Calculated properties

zinc blende BeO with Mg on 50% of the cation sites (stress-free, one quasi-random Be24Mg24O48 cell) was studied in r2SCAN+rVV10, where its effective coordination number of beryllium equals 3.9, its average length of bonds to Be equals 1.688 Å, its effective coordination number of magnesium equals 4.0, its average length of bonds to Mg equals 1.935 Å, its effective coordination number of oxygen equals 3.4 and its average length of bonds to O equals 1.764 Å.